First-principles data

r²SCAN with HSE06 band edges predicts that a substitutional C impurity at the Al site (C_Al) in yttrium aluminum garnet (Y3Al5O12) (24d site, 4-fold O coordination, mean distance 1.77 Å) (remark: such peaks were too low in GaN; this method missed its lab check on levels) has an emission peak energy for radiative hole capture in charge state -1 of 2.02 eV.

r2SCAN predicts that an O atom (bonded to 3 In and 1 Ga; 2.76 Å from the defect) at interstitial H (charge +1; as a hydroxyl; nearest metals In at 2.6 Å, In at 2.8 Å, In at 2.8 Å, In at 3.0 Å and Ga at 3.1 Å) in amorphous In-Ga-Zn oxide (In:Ga:Zn = 2:1:1) (remark: such values missed their lab check; a learned potential made the glass; the sign means little, as η is near 1) has a C_Q(¹⁷O) of 2.52 MHz and a quadrupole asymmetry parameter η of 0.97.

r²SCAN+rVV10//rev-vdW-DF2 predicts that HCOOH* → CHOH* + O* on ethylbenzene-precovered Ru(0001) (1.3 molecules/nm²) (1.59 nm² cell, PhEt: ethylbenzene) (remark: not checked against measurements; an adsorbed state may be short-lived) has a ΔEr (each adsorbed species calculated separately) of -0.65 eV.

PBE0-D3(BJ)//ωB97X-D3(BJ) predicts that the gas-phase dissociation nPrSH → CH2CH2SH + CH3 (parent molecule: 1-propanethiol) (remark: not checked against measurements) has a 0 K bond dissociation energy of 3.65 eV.

a collision-limit estimate on CCSD(T)//PBE0-D3(BJ) with Lindemann falloff gives the gas-phase reaction SiCl(CH3)3 → SiCl(CH2)(CH3)2 + H (remark: not checked against measurements) a log k upper limit (base 10, k in s⁻¹) at 300 °C and 100 Pa N2 of -21.1.

ωB97M-V//ωB97X-D3(BJ) gives IrF6⁻(g) → IrF5⁻(g) + F(g) (remark: not checked against measurements; far from the other functionals; includes a large, rough spin-orbit shift) a ΔE_diss(0 K) of 3.79 eV.

DD-PBE0 on HSE06 geometries predicts that a substitutional F impurity at the O site (F_O) in rutile titanium(IV) oxide (charge 0, spin 1/2, about Cs symmetry, nucleus: Ti with 5 O at 1.98 to 2.04 Å and 1 F at 2.08 Å, with the most spin) (remark: not checked against measurements) has a ⁴⁷Ti quadrupolar coupling constant of 17.4 MHz.

LDA gives perovskite SrTiO3 with 2 La for Sr and 2 Al for Ti in 8 formula units (one quasi-random cell, stress-free, space group Amm2, pseudocubic axes a ≤ b ≤ c, single domain at 0 K and fixed strain) (remark: the same calculation in r2SCAN+rVV10 missed its lab check; functionals disagree on whether it's polar; omits the quantum motion that keeps real SrTiO3 non-polar) an orientationally averaged static dielectric constant of 121, a zero-frequency relative permittivity along a of 186, an εb(0) of 89.1 and a c-axis static κ of 89.1.

HSE06-D3(BJ)//r²SCAN+rVV10 with a ωB97M-V cluster correction gives the etch step (*O)2SiF2 + HF(g) → (*O)SiF3 + *OH (HF breaking the Si-O back bond) on amorphous SiO2 slab carrying 4.1 F atoms per nm² of surface (site: Si, initial bonds: F 1.56 Å, F 1.58 Å, O 1.60 Å, O 1.61 Å, bond broken: 1.61 Å, cell area: 1.45 nm²) (remark: r2SCAN+rVV10 missed its lab check on barriers; one patch of a glass that a learned potential made; one site of one small amorphous model; the surface is metastable, as it has a lower form) a ΔE‡ relative to the adsorbed reactants of 1.07 eV, a relative TS energy (separated reactants = 0) of 0.85 eV, a backward activation energy Ea,b of 1.19 eV and an overall barrier height (largest energy of any state relative to any preceding state) of 1.07 eV.

HSE06 on r²SCAN+rVV10 geometries gives gadolinium- and germanium-doped Pca2_1 HfO2 with the two dopants on 12.5% and 6.25% of the cation sites respectively and 3.12% of the O sites vacant for charge compensation (stress-free, one Hf26Gd4Ge2O62 SQS, homogeneous ferroelectric reversal, oxygen shifting across the cation planes via the Pbcm phase) (remark: includes an atom's hop to another site; 4f levels left out) a calculated band-gap energy (at the transition state) of 4.49 eV.

PBE0-D3(BJ)/SMD//B3LYP-D4 predicts that the aqueous cleavage of the In-O bond of In(OH)2(H2O)-OIn(OH)2(H2O) (a cluster model of In2O3) by NH3 (3 further explicit waters, etchant at 1 mol/L, a path on which the metal first binds the new group) (remark: this method missed its lab check; the metal has fewer neighbors than in many solids, so may react far more easily than its film; the metal may hold too few waters; ωB97M-V's barriers on metals are below measured ones; forms with a further bridge, which can be much lower, were left out) has an activation free energy at 25 °C (largest rise from the reactants or any earlier minimum) of 36.6 kJ mol⁻¹ and a decadic logarithm of the Eyring–Polanyi rate per bond in s⁻¹ at 25 °C with etchant at 1 mol dm⁻³ of 6.4.

rev-vdW-DF2 predicts that C2H4 on N/Ti-terminated TiN(100) has a ΔZPE of adsorption of 0.04 eV, a net charge of the adsorbed species by Bader analysis of -0.07 e, an adsorbate-induced work function change, one adsorbate per 1.07 nm² of -0.12 eV and an ω_max of the adsorbate (harmonic) of 3140 cm-1.